Simulation summary

indium(III) arsenide (space group F-43m) ((110) biaxial tension, equal in-plane strains, zero out-of-plane normal stress) was studied in DFT (r2SCAN), where its distance between the In-As neighbours that the load stretches most (at 22% biaxial strain) equals 3.227 Å.